Computed values

1. trigonal In6RhCa2 (P-3m1): r²SCAN position of the reflectivity dip 470 nm, dip reflectivity R_dip 55 %
2. tetragonal ZnAg3 (I4/mmm): r²SCAN position of the reflectivity dip 450 nm, dip reflectivity R_dip 56 %
3. orthorhombic In2Pd2Zr (Pmmn): r²SCAN position of the reflectivity dip 390 nm, dip reflectivity R_dip 43 %
4. cubic MoV4Ti (F-43m): r²SCAN position of the reflectivity dip 390 nm, dip reflectivity R_dip 50 %
5. cubic Sn4Ir4Ca3 (I-43m): r²SCAN position of the reflectivity dip 480 nm, dip reflectivity R_dip 36 %
6. orthorhombic GaRh5Ta2 (Pbam): r²SCAN position of the reflectivity dip 670 nm, dip reflectivity R_dip 53 %
7. W2As3 (P21/m): r²SCAN position of the reflectivity dip 490 nm, dip reflectivity R_dip 44 %
8. hexagonal Zr2GeN (P6_3/mmc): r²SCAN position of the reflectivity dip 630 nm, dip reflectivity R_dip 51 %
9. BaPdIn (P213): r²SCAN position of the reflectivity dip 390 nm, dip reflectivity R_dip 38 %
10. monoclinic Zn5Sc (C2/m): r²SCAN position of the reflectivity dip 490 nm, dip reflectivity R_dip 52 %
11. orthorhombic Nb2Ge (Pnma): r²SCAN position of the reflectivity dip 410 nm, dip reflectivity R_dip 49 %
12. orthorhombic In6Au2Pt (Immm): r²SCAN position of the reflectivity dip 600 nm, dip reflectivity R_dip 51 %